First-principles data

Calculations on the (Sn_Hf–W_Hf) defect complex in monoclinic HfO2 (charge +1, spin 1/2, about C1 symmetry, nucleus: Hf with 7 O at 2.03 to 2.23 Å, 3.43 Å from the atom with the most spin) with DFT-HSE06 yield a spin-up minus spin-down electron count in the atom's Voronoi cell of 0.006 electrons, a l = 0 projected spin population in the atom's PAW sphere of 0.001 electrons, a Np↑ − Np↓ in the atom's PAW sphere of 0.001 electrons and an atomic d spin population ρd (PAW sphere) of 0.004 electrons. Calculations on rutile TiO2–ZrO2 with (101) superlattice ordering (2/2 cation-layer period, stress-free, P21/c symmetry, axes of the parent rutile cell) with DFT-PBEsol (remark: not checked against measurements) yield a unit-cell edge length a of 4.720 Å, a unit-cell edge length b of 4.729 Å, a c of 3.098 Å, a Vf.u. of 34.57 Å3 and a largest departure of a unit-cell angle from 90° of 0.3 degrees. With PBEsol ΔSCF on r²SCAN+rVV10 geometries, we obtain for a Cl atom (bonded to Al; accepting 2 H bonds from O) of intact adsorbed AlEt2Cl on α-cristobalite SiO2(101) with 4.9 single silanols per nm² (coverage 0.61 per nm²) (remark: its lab check passed, but had no case like this) a BE(Cl 2p3/2) relative to E_vac of the surface prior to adsorption (single-line experimental calibration) of 204.61 eV. With RPBE ΔSCF on r²SCAN+rVV10 geometries, we obtain for a surface Cu atom (bonded to 2 H and 9 Cu; 0.1 Å above the adsorbate-free surface's top heavy atom) beside the adsorbed product of the step SiH2* → SiH* + H* (earlier: SiH4 dissociates at its bond to H, then the fragment gives H to the face) on bare Cu(111) (coverage 1.14 per nm²) (remark: its lab check passed, but had no case like this; the product may have lower forms) a Cu 2p3/2 binding energy (referenced to the Fermi level, calibrated to one measured line) of 932.85 eV and a Cu 2p3/2 CLS relative to the substrate component of 0.04 eV. With optB88-vdW//rev-vdW-DF2, we obtain for the reaction Hf(NH2)Cp2Cl* → Hf(HCl)Cp2(NH)* on Hf/N-terminated HfN(100) (remark: the same calculation in rev-vdW-DF2 missed its lab check; the barrier may be far too high, as the path may not begin at the reactant's lowest pose; the path's real top is probably higher; probably too high; only an estimate, as no saddle converged; a reactant or product has no intact minimum) an intrinsic activation energy of the surface step, from the adsorbed reactant of 4.09 eV. With r²SCAN ΔSCF on r²SCAN+rVV10 geometries, we obtain for a surface Zn atom (bonded to 4 O; 1.3 Å below the adsorbate-free surface's top heavy atom; one of 3 alike) beside intact adsorbed Mo(CO)6 on hydroxylated (0001) surface of wurtzite ZnO with 5.6 bridging OH groups per nm² (at a coverage of 0.92/nm²) (remark: its lab check passed, but had no case like this; the slab has an unscreened polarization field; the slab's own field lowers the top's lines by roughly 0.2 eV against the substrate's; a bond of the surface opens) a Zn 2p3/2 CLS relative to the substrate component of 0.37 eV and a Zn 2p3/2 core-level shift excluding final-state screening, relative to the same line of the substrate of 0.11 eV. Calculations on (111) cleavage of WSi2 in I4/mmm, No. 139 (C11b, Si termination on both faces, layer spacing 0.37 Å at the cleavage plane) with DFT-r2SCAN (remark: not checked against measurements) yield a relaxed cleavage energy (sum over both faces, 1×1 cell) of 5.08 J/m², an unrelaxed cleavage energy (total for both faces) of 5.68 J/m², a theoretical cohesive strength for rigid-block separation of 41.3 GPa, a separation δ at maximum traction of 0.6 Å and an unrelaxed work of separation per bond broken of 0.82 eV. With ωB97X-D3(BJ), we obtain for the reactant complex of the gas-phase ligand exchange Ta((CH3)3CN)(N(CH3)2)3 + AlH(CH3)2 → TaH((CH3)3CN)(N(CH3)2)2 + Al(N(CH3)2)(CH3)2 (total electron spin 0) a tantalum–nitrogen distance for the bond that the reaction cleaves of 1.98 Å, a Mayer bond order (MBO) of the Ta–N bond cleaved during the reaction of 1.20, an aluminum–hydrogen distance for the bond that the reaction cleaves of 1.70 Å, a Mayer bond order (MBO) of the Al–H bond cleaved during the reaction of 0.55, a Ta-H bond distance (bond that forms during the reaction) of 2.06 Å and a Mayer bond order for the tantalum–hydrogen bond established in the course of the reaction of 0.39. With r²SCAN on r²SCAN+rVV10 geometries, we obtain for a surface Al atom (bonded to 8 Al, and to F of the adsorbate; level with the adsorbate-free surface's top heavy atom) beside the adsorbed product of the step WF5* → WF4* + F* (earlier: WF6 dissociates at its bond to F) on bare Al(111) surface (at a coverage of 0.91/nm²) (remark: not fully relaxed in its magnetic state; may be in another magnetic state; the product may have lower forms) an initial-state Bader charge of Al (no core hole) of 0.45 e and a Bader charge of Al with the core hole (hole charge included) of -0.72 e. Calculations on the reaction Ti(N(CH3)2)3(Cp)* → Ti(N(CH3)2)3* + (Cp)* on Si-terminated C54-TiSi2(111) precovered with 3.3 N(CH3)2 per nm² (slab cell with a surface area of 1.82 nm²) with harmonic transition-state theory on optB88-vdW//rev-vdW-DF2 (remark: the same calculation in rev-vdW-DF2 missed its lab check on clean surfaces' barriers; may be too fast, as any rise to the separated fragments isn't counted) yield a log10 of the rate constant of the forward reaction in s⁻¹ at 200 °C of -12.5, a log10 of the rate constant of the forward reaction in s⁻¹ at 300 °C of -8.3, a log10 of the rate constant of the forward reaction in s⁻¹ at 400 °C of -5.4 and a log10 of the unblocked reaction probability per gas-surface encounter at 300 °C (no blocking by the layer) of -18.8. With rev-vdW-DF2, we obtain for SiH3SiHSiH3 on Cl-precovered (5.7 nm⁻²) Ni-terminated δ-Ni2Si(100), b<a<c (slab cell with a surface area of 1.05 nm²) an adsorbate net charge from Bader charge analysis of 0.29 e, a work-function difference between the surface with and without the adsorbate of -0.66 eV and a highest harmonic wavenumber of the adsorbate of 2186 cm-1. With ωB97M-V/C-PCM//B3LYP-D4, we obtain for the aq. reaction producing H2O + SiH2(OH)2 from H2O2 + SiH3(OH) (solutes in molecular (undissociated) form, 1 M in pure water, implicit solvation only) (remark: checked against only a few measurements) a Gibbs free energy of reaction at 25 °C of -439.1 kJ mol⁻¹. Calculations on the reactant complex of the gas-phase abstraction Ru(EtCp)2 + F → Ru(cyclo[C(CH2CH2)CHCHCHCH])(EtCp) + HF (doublet) with PW6B95-D3(BJ)//ωB97X-D3(BJ) (remark: not checked against measurements) yield an enthalpy relative to the separated reactants at 298 K of -173.6 kJ mol⁻¹. With rev-vdW-DF2, we obtain for the band of the Hf-O stretch of O bonded to two Al and Hf (mixed with the Al-O stretch of O bonded to two Al and Hf; one mode per cell) at the reacting site after the step O-H* + HfCl4 → O-HfCl3* + HCl on hydroxylated α-Al2O3(0001) with a bridging OH density of 15.3 nm⁻² (1.4 nm² per periodic cell) (remark: not checked against measurements; the product may have lower forms) an out-of-plane IR intensity per cell of 110 km/mol. With r²SCAN+rVV10//rev-vdW-DF2, we obtain for the reaction ZrCp2* + H* → Zr(Cp)* + CpH* on Al-terminated D023-ZrAl3(110) (remark: the same calculation in rev-vdW-DF2 missed its lab check; the path may rise further; only an estimate, as no saddle converged) a reaction barrier referenced to the separately adsorbed reactants of 1.30 eV. Calculations on the (N_O–v_La) defect complex in A-La2O3 (charge -3, spin 1/2, on the O site with 6 La at a mean 2.73 Å, about C1 symmetry, nucleus: O with 4 La at 2.35 to 2.46 Å, 4.32 Å from the atom with the most spin) with DD-PBE0 on HSE06 geometries yield a ¹⁷O isotropic hyperfine coupling constant of -0.67 MHz, an anisotropic ¹⁷O hyperfine coupling constant b (A∥ = a + 2b) of -0.51 MHz, a ¹⁷O quadrupolar coupling constant CQ of -0.54 MHz and a spin-up minus spin-down electron count in the atom's Voronoi cell of 0.003 electrons. Calculations on the Cl_i defect in AlTiN2 in I41/amd, No. 141 (alternative low-energy site, Cl replacing and ejecting N, neighbours 3 Al + 3 Ti + 5 N, displaced N host atoms, 0.24 Å from closest ideal N position) with DFT-r2SCAN yield a Cl Bader charge of -0.97 e and a Bader atomic volume of chlorine of 14.8 Å3. With DFT-r2SCAN, we obtain for a Zn atom (bonded to 4 O; 4.00 Å from the defect) at an O vacancy (charge +2; the missing O was bonded to 2 In and 2 Zn; nearest metals In at 2.4 Å, In at 2.7 Å, Zn at 2.7 Å, Zn at 2.7 Å and Zn at 2.7 Å) in amorphous In-Zn oxide (In:Zn = 1:1) (remark: such values missed their lab check; a learned potential made the glass) a ⁶⁷Zn C_Q of 20.1 MHz and a quadrupole asymmetry parameter η of 0.78. Calculations on a Hf atom (bonded to 4 Cl, and to 2 N of the surface) of intact adsorbed HfCl4 on amorphous Si2N2O with surface densities of 1.7 NH2, 3.4 OH and 3.4 NH per nm² (at a coverage of 0.85/nm²) with HSE06 ΔSCF on r²SCAN+rVV10 geometries (remark: not checked against measurements; one small patch, and a learned potential made the glass; the surface is metastable, as it has a lower form; less sure for a transition metal in a compound) yield a Hf 4f7/2 binding energy shift relative to Hf bonded to 4 Cl in gas-phase HfCl4 of -2.02 eV. With LAK on r²SCAN geometries, we obtain for a Zn atom (bonded to 4 O; to 5 O without the defect; 3.87 Å from the defect) at interstitial H (charge -1; as a hydroxyl; nearest metals Ga at 2.2 Å, Ga at 2.2 Å, Zn at 2.4 Å, Ga at 2.9 Å and Ga at 3.1 Å) in amorphous Ga-Zn oxide (Ga:Zn = 2:1) (remark: such values missed their lab check; a learned potential made the glass; metals trap two of the electrons) a ⁶⁷Zn C_Q of 17.6 MHz. With HSE06 on r²SCAN geometries, we obtain for an O atom (bonded to 2 Ga and 2 Zn; 3.73 Å from the defect) at interstitial H (charge +1; as a hydroxyl; nearest metals Ga at 2.4 Å, Zn at 2.6 Å, Ga at 3.2 Å, Zn at 3.4 Å and Zn at 3.6 Å) in amorphous Ga-Zn oxide (Ga:Zn = 1:1) (remark: such values missed their lab check; a learned potential made the glass; includes a lasting rearrangement of the glass) a ¹⁷O NMR quadrupolar coupling parameter C_Q of 3.22 MHz. Calculations on an O atom (of a hydroxyl; neighbours Zn at 1.94 Å (which has 4 O), Zn at 2.04 Å (4 O), Zn at 2.14 Å (4 O); H at 0.971 Å; 0.97 Å from the defect) at an O vacancy holding two H (charge +2; as one H on metal and a hydroxyl; the missing O was bonded to 1 Ga and 3 Zn; nearest metals Ga at 1.7 Å, Zn at 2.1 Å, Zn at 2.3 Å, Zn at 2.9 Å and Ga at 3.4 Å) in a-GaZnO (Ga:Zn = 1:2) with DFT-r2SCAN (remark: not checked against measurements; a learned potential made the glass; without the cell's charged background, about 0.2 eV higher per unit of positive charge; with the core hole its sign may differ) yield an initial-state ΔBE(O 1s) vs. the O mean in the defect-free film of 1.29 eV and an initial-state ΔBE(O 1s) vs. the same atom without the defect of 2.17 eV. With DFT-PBEsol, we obtain for Cl diffusion along the coincidence interface of Cu(111) with Si-terminated 3C-SiC(111) (matched at 13:9 surface cells, rotated by 13.9°, SiC strained by -1.4% and -1.4%) (remark: the same calculation in r2SCAN missed its lab check; an idealized interface) a segregation energy from the energetically most favorable site in bulk copper (negative if exothermic) of -1.34 eV. With rev-vdW-DF2, we obtain for atomic Cl adsorbed on Co/Si-terminated CoSi(100) precovered with 1.9 (EtCp) per nm² (slab cell with a surface area of 1.56 nm²) a nearest surface Co distance from adsorbate Cl of 2.23 Å. Calculations on gaseous GaCl2(StBu) (name: (tert-butanethiolato)dichlorogallium) with G0W0@ωB97X-D3(BJ)//ωB97X-D3(BJ) yield a binding energy of occupied level 1 counted down from the HOMO, degenerate levels counted once of 9.7 eV. Calculations on the reaction In-O + H2 → In-H + H-O of one molecule with one In-O bond in amorphous-phase In2O3 (one typical site with d(In–O) = 2.24 Å, CN(attacked In) = 6 O, CN(leaving O) = 4 In, ∠In–O–In = 97°, 99° and 111° to this bond) with r²SCAN+rVV10 (remark: a learned potential made the glass; other bonds change too; reducing the cations instead may be far more favourable) yield a zero-point energy correction to the reaction energy (relative to the free gas and the empty glass) of 0.21 eV. With DFT-HSE06, we obtain for Al on B's site next to O on N's site in h-BN in P63/mmc (at the measured lattice, charge 0, spin 1/2, about Cs symmetry, nucleus: N with 3 B at 1.45 to 1.51 Å and 1 Al at 2.26 Å, 1.51 Å from the atom with the most spin) a ¹⁴N A-tensor eigenvalue of smallest magnitude of 26.1 MHz, a ¹⁴N HFC principal value Aii (second largest in magnitude) of 26.6 MHz, a ¹⁴N hyperfine A-tensor eigenvalue with the largest absolute value of 39.7 MHz and a core-polarization contribution to the ¹⁴N isotropic hyperfine coupling constant of -3.61 MHz. Calculations on the etch step (*C)CH3 + H(g) → *C• + CH4(g) (H• breaking the last C-C back bond; once the site has reacted with 2 H2) on diamond(100)-(2×1):H, one H on each dimer atom (1.01 nm² slab cell) with r²SCAN+rVV10 yield a C-H separation at the saddle point (bond formed in the reaction) of 1.82 Å, a C-C distance at the transition state, a bond that the reaction breaks of 1.97 Å and a lower limit of the imaginary vibrational frequency at the transition state of 868 cm-1. Calculations on H_O (one H on an O site) in amorphous In-Sn-Zn oxide with In:Sn:Zn = 1:1:1 (averaged over sites) with DD-PBE0 (remark: a learned potential made the glass; not checked against measurements) yield a ΔE_fill per H from H2 gas, empty vacancy q = 0, filled vacancy q = +1, EF at CBM (negative = energetically favourable) of -0.13 eV and a ΔE_fill per H from H2 gas, empty vacancy q = +2, filled vacancy q = +1, EF at CBM (negative = energetically favourable) of -0.58 eV. Calculations on an N atom (bonded to 2 C and Ta; N-C 1.45 to 1.46 Å, N-Ta 2.05 Å) of intact adsorbed Ta(NMe2)5 on bare NiSi(010), in the setting Pnma, whose b is the shortest axis (coverage 0.44 per nm²) with r²SCAN+rVV10 (remark: the thin slab distorts; the surface is metastable, as it has a lower form; at best metastable, as a reacted form is lower) yield a vertical distance above the highest heavy atom of the adsorbate-free surface of 5.0 Å. With RPBE//r²SCAN+rVV10, we obtain for the reaction H(g) → H(surface) on initially bare 4H-SiC(11-20) after adsorption of 1.9 H per nm² (1.07 nm² slab cell) (remark: r2SCAN+rVV10 missed its lab check on metals) an integral reaction energy at this coverage, averaged from zero coverage of -3.37 eV. With rev-vdW-DF2, we obtain for the band of the bend of CH bonded to two C and Ru (the 5th highest in wavenumber of 5 such; one mode per cell) at the reacting site after the step RuCp2 → C10H9Ru* + H* (RuCp2 dissociates at a C-H bond of a ring) on Ru(0001) with 0.25 ML of O in hcp hollows, (2×2) (1.0 nm² per periodic cell) (remark: not checked against measurements; the product may have lower forms) an out-of-plane IR intensity per cell of 2.1 km/mol.